Calculated properties

| Crystal | Space group | Case | Theory | Remark | Result |
|---|---|---|---|---|---|
| baddeleyite (ZrO₂) | - | S_O defect, global-minimum configuration found for each charge state | HSE06 | not checked against measurements | defect relaxation volume in charge state +2 at EF = E_VBM 7.4 Å3; trace of the relaxation volume tensor for q = +2, EF at the CBM 6.2 Å3; rate of change of the formation energy with equibiaxial tensile strain in (001), charge +2, Fermi level at the top of the valence band -169 meV/%; strain sensitivity of the charged-state formation energy at the VBM, q = +2, uniaxial tensile stress along [100], signed per unit tensile strain -2 meV/% |
| conversion of RuF₅* + SiI₃* to RuF₄* + SiFI₃* on the Ru/Si-terminated (110) slab of RuSi in its CsCl-type phase | - | - | RPBE//rev-vdW-DF2 | only an estimate, as no saddle converged; further bonds break past the saddle | energy barrier measured from the isolated adsorbed reactants 1.05 eV |
| the reaction Co(CH2CHCH2)(CO)* → Co(CO)* + CH2CHCH2* on Co/Si-terminated CoSi2(110) | - | - | harmonic transition-state theory on rev-vdW-DF2 | this method missed its lab check on barriers; a much lower path may exist | log₁₀ of the forward rate constant kf (s⁻¹) at 200 °C -0.6; log₁₀ of the forward rate constant kf (s⁻¹) at 300 °C 1.7; log₁₀ of the forward rate constant kf (s⁻¹) at 400 °C 3.3; 300 °C reverse rate constant per site at unit coverages, log10(k/s⁻¹) -9.9 |
| SiGe | F-43m | recoiling Si atom, bonded to 4 Ge, 144-atom cell at 0 K, kicked along [0.27 -0.77 1], 48° from pointing at a bonded neighbour, on a line that passes 1.0 Å from the Si atom 3.8 Å ahead, one trajectory after a recoil of 11.9 eV | r2SCAN molecular dynamics | - | PKA displacement magnitude Δr(t = 37.53 fs) 2.59 angstrom; PKA displacement magnitude Δr(t = 55.14 fs) 3.29 angstrom; PKA displacement magnitude Δr(t = 83.97 fs) 3.98 angstrom; PKA displacement magnitude Δr(t = 123.71 fs) 4.73 angstrom; PKA displacement magnitude Δr(t = 188.3 fs) 4.97 angstrom; PKA displacement magnitude Δr(t = 277.73 fs) 4.83 angstrom |
| 1L MoS₂ covered by amorphous Al₂O₃ | - | O atom (bonded to 2 Al at 1.68 to 1.72 Å with an angle of 119°; 3.1 Å from the defect's centre; 2.1 Å into the amorphous Al2O3 from the interface) at an O dangling bond (backed by two Al) with added H (charge 0; 1.7 Å into the amorphous Al2O3 from the interface) in a stack | r2SCAN ΔSCF on HSE06+D3(BJ) geometries | atoms' shifts narrowly missed their lab check; one small model of the interface; includes a wider rearrangement of the stack | O 1s CLS vs. the same atom with the defect absent -2.06 eV |
| gaseous InH3(py)⁺ | - | doublet, in loosely held pieces, cation of: trihydrido(pyridine)indium | ωB97X-D3(BJ) | - | minimum In-H distance 1.743 angstrom; r(In-N) 4.366 angstrom |
| clean monoclinic HfO₂(001) surface | - | Cl atom (bonded to 2 Hf of the surface) of reacted SiMe3Cl (split into C3H9Si (on O) and Cl (on Hf)), adsorbate coverage of 0.95 per nm² | PBEsol ΔSCF on r2SCAN+rVV10 geometries | not checked against measurements; the surface is metastable, as it has a lower form; other products may be lower | core-level shift (CLS) of Cl 2p3/2 with respect to Cl bound to Si in the free chlorotrimethylsilane molecule -0.95 eV |
| Ni₄Nb₅P₄ | #87 | after r2SCAN structural relaxation | PBEsol + Boltzmann transport with a constant mean free path | not checked against measurements | [ρ(B) − ρ(0)]/ρ(0) (orbital, B ⊥ J, mean of three axes, Bλ = 100 T nm) 2.7 %; [ρ(B) − ρ(0)]/ρ(0) (orbital, B ⊥ J, mean of three axes, Bλ = 1000 T nm) 66 %; longitudinal orbital magnetoresistance Δρ/ρ at Bℓ = 100 T nm, averaged over three axes 1.3 %; longitudinal orbital magnetoresistance Δρ/ρ at Bℓ = 1000 T nm, averaged over three axes 25 % |
| clean (001) surface of C54-type TiSi₂ | - | reaction Hf(NMe2)4 → C8H23HfN4* + H* (by C-H scission; Hf(NMe2)4 = tetrakis(dimethylamido)hafnium) at a full inhibitor layer of bis(dimethylamino)dimethylsilane (bound by SiMe2(NMe2)2 → SiC4H12N* + C2H6N*; 1.3 per nm²), slab cell with a surface area of 1.57 nm² | r2SCAN+rVV10 | not checked against measurements; the slab has a lower form | ΔETS (vs. separated reactants) 0.93 eV; surface reaction barrier starting from the adsorbed state 1.62 eV; ΔETS, inhibited minus uninhibited surface, each at its best site 3.39 eV |
| Si-terminated fluorite NiSi2(111) with one adsorbed N atom per cell | - | cut with its top layer 0.78 Å above the next (Ni) layer, 151 Å² surface cell | r2SCAN + Boltzmann transport | this method missed its lab check on pure metals | fraction of drift momentum lost in surface scattering, 1 - p (0 if specular) 0.544; dρ/d(1/t) per surface in the thick-film limit 16.48 μΩ cm nm; diffuse scattering cross section per defect 7.3 Å²; Δ(ρt)/nd with nd in nm⁻² (clean surface as reference) 2.21 μΩ cm nm |
| reaction CuO(dmap)* → Cu(dmap)* + O* on Cu(111) | - | dmap: 1-dimethylamino-2-propoxide | harmonic transition-state theory on rev-vdW-DF2 | this method missed its lab check on barriers; the saddle has no imaginary mode on a rigid slab | log₁₀ of the forward rate constant kf (s⁻¹) at 200 °C 9.6; log₁₀ of the forward rate constant kf (s⁻¹) at 300 °C 10.1; log₁₀ of the forward rate constant kf (s⁻¹) at 400 °C 10.5; 300 °C reverse rate constant per site at unit coverages, log10(k/s⁻¹) 11.7 |
| gas-phase reaction AlH2(OiPr) → AlH + iPrOH | - | - | CCSD(T)//PBE0-D3(BJ) | not checked against measurements | one-step enthalpic barrier at 298 K 295.6 kJ mol⁻¹ |